| Formula | Symmetry | Case | Theory | Remark | Result |
|---|---|---|---|---|---|
| tetragonal germanium(IV) oxide | - | substitutional Ni impurity at the Ge site, net spin 0 μB at charge 0 and 1 μB at charge -1 | DD-r2SCAN | such values missed their lab check | 0 K emission peak width (FWHM) for capture of a CBM electron by the 0 charge state 0.66 eV |
| carbon | Fd-3m | defect pair of S on a lattice site and H in an interstitial position, net spin 0 μB at charge +1 and 1 μB at charge 0 | r2SCAN | such values missed their lab check | photoluminescence linewidth at 0 K for recombination of a valence-band hole with the defect in charge state 0 0.43 eV |
| 4H-SiC | P63mc | C on Si's site next to Cl on C's site, on the hexagonal site of C and the quasi-cubic site of Si, net spin 0 μB at charge +3 and 1 μB at charge +2, in a metastable form at charge +2 | HSE06 | such values missed their lab check | 0 K emission peak width (FWHM) for capture of a CBM electron by the +3 charge state 0.40 eV; photoluminescence linewidth at 0 K for recombination of a valence-band hole with the defect in charge state +2 0.44 eV |
| gallium mononitride | - | defect pair of a substitutional F impurity at the N site and a substitutional Sc impurity at the Ga site, net spin 1 μB at charge +1 and 0 μB at charge 0 | HISS | one charge is never the lowest (negative U); it has rearranged away from the named sites; such values missed their lab check | photoluminescence linewidth at 0 K for recombination of a valence-band hole with the defect in charge state 0 0.48 eV |